Computed values

## distorted cubic TaN(100) without adsorbates, surface Ta atom (bonded to 5 N, and to N of the adsorbate; 0.5 Å below the adsorbate-free surface's top heavy atom; one of 3 alike) beside intact adsorbed Hf(NMe2)4, at a coverage of 0.65/nm²
RPBE ΔSCF on r2SCAN+rVV10 geometries results
remark: its lab check passed, but had no case like this; the thin slab distorts; the surface is metastable, as it has a lower form; the slab is probably too thin, so it may be 0.4 eV off; its calibration, in a metal, may not carry over
Ta 4f7/2 core-level binding energy relative to E_F (calibrated against one experimental peak): 23.77 eV

## bare Ta(110), surface Ta atom (bonded to 10 Ta, and to O of the adsorbate; 0.1 Å above the adsorbate-free surface's top heavy atom; one of 2 alike) beside intact adsorbed iPrOH, coverage 0.81 per nm²
r2SCAN ΔSCF on r2SCAN+rVV10 geometries results
remark: at best metastable, as a reacted form is lower
Ta 4f7/2 core-level binding energy relative to E_F (calibrated against one experimental peak): 22.08 eV
Ta 4f7/2 chemical shift referenced to the substrate's own Ta 4f7/2 line: 0.52 eV
Ta 4f7/2 CLS in the initial-state approximation, relative to the substrate peak: 0.66 eV
final-state component of the Ta 4f7/2 CLS (referenced to the substrate line): -0.14 eV